Simulation summary

According to r2SCAN+rVV10 with HSE06 band edges, cubic KCl(110)/tetragonal AgInSe2(101) has a valence band lineup (KCl measured from AgInSe2) of -2.17 eV and a conduction band lineup (KCl measured from AgInSe2) of 3.54 eV.
According to r2SCAN+rVV10 with HSE06 band edges, a vertical ZrS2/HfSeS heterostructure of monolayers (remark: this method failed a lab check: barrier for holes) has a valence band lineup (HfSeS measured from ZrS2) of 0.846 eV.